[r2SCAN+rVV10] non-crystalline SiO2 with 4.1 surface OH per nm², reaction O-H* + O-Si(nPr)Cl2* → (O)2Si(nPr)Cl* + HCl (later ligand exchange; following O-H* + Si(nPr)Cl3 → O-Si(nPr)Cl2* + HCl; the grafted Si is bonded to one O of the surface), slab model with a 1.45 nm² lateral cell (remark: one patch of a glass that a learned potential made): lower bound on ν‡ (imaginary mode, absolute value) = 422 cm^-1
[r2SCAN+rVV10] Cl-Si(100) surface (2×1, 1 Cl on each dimer atom), etch step Cl2(g) → Cl (on the site's neighbour Si) + Cl (on the site's own Si), with the surface's Si-Si parted (the first reaction of Cl2 near the Si-O back bond of (*O)(*Si)(*SiCl)SiCl; O inserted in one of its back bonds), simulation box with 1.18 nm² in-plane area (remark: so low a frequency is only rough): lower bound for the imaginary wavenumber at the transition state = 101 cm^-1
[r2SCAN+rVV10] pristine (10-10) facet of β-phase Si3N4, etch step *NH + HBr(g) → Br (on 1 Si) + *NH-H (HBr splitting its H-Br bond; once the site has reacted with 1 HBr), simulation box with 1.32 nm² in-plane area (remark: so low a frequency is only rough): lower bound for the imaginary wavenumber at the transition state = 42 cm^-1
[r2SCAN+rVV10] Cl:Si(001)-2×1, reaction GeCl2(g) + Cl* → GeCl3* (insertion in a surface bond) at a surface Ge atom next to Si, simulation box cross-sectional area: 2.36 nm2 (remark: so low a frequency is only rough): imaginary wavenumber of the transition state (lower limit) = 106 cm^-1
[r2SCAN+rVV10] Cu2O(100) with a bridging OH density of 5.6 nm⁻², as a model of the native oxide on Cu, reaction OH* + EtOH → OEt* + H2O (EtOH = ethanol), 1.43 nm² of surface per supercell: lower limit on the imaginary-mode wavenumber at the TS = 62 cm^-1, ZPE(TS) − ZPE(separated reactants) = 0.02 eV
[r2SCAN+rVV10] Ge(111) surface with each topmost Ge atom bonded to one H atom, etch step (*Ge)3GeH + HF(g) + H2O(g) → (*Ge)2GeHF + *GeH + H2O(g) (HF breaking the Ge-Ge back bond, with H2O as the proton's relay), simulation box with 1.25 nm² in-plane area: lower bound for the imaginary wavenumber at the transition state = 696 cm^-1